{"compound": "Nb2CoSi2", "space_group": "C2/m", "system": "Al substituting for Co, 1 in 6", "method": "DFT (PBEsol)", "electronic DOS in a window of about ±0.4 eV centered on the Fermi energy [states/eV per atom]": 0.514}
{"compound": "Zr2IrCo", "space_group": "R-3m", "system": "neutral Co_Zr defect, supercell of 32 atoms", "method": "r2SCAN meta-GGA", "electronic DOS in a window of about ±0.4 eV centered on the Fermi energy [states/eV per atom]": 0.508, "spin polarization near EF [%]": -4.80, "net spin magnetisation per cell [Bohr magnetons]": 2.72, "largest single-site spin moment (m_max) [Bohr magnetons]": 2.230}
{"compound": "Hf3Te2", "space_group": "I4/mmm", "system": "Fe_Hf defect (13-fold site), 1/15 substitution", "method": "DFT-LDA", "electronic DOS in a window of about ±0.4 eV centered on the Fermi energy [states/eV per atom]": 0.631, "spin polarization near EF [%]": -1.56, "net spin magnetisation per cell [Bohr magnetons]": 1.786, "largest single-site spin moment (m_max) [Bohr magnetons]": 2.129}
{"compound": "Zr5FePt2", "space_group": "Pbam", "method": "N12", "electronic DOS in a window of about ±0.4 eV centered on the Fermi energy [states/eV per atom]": 0.977}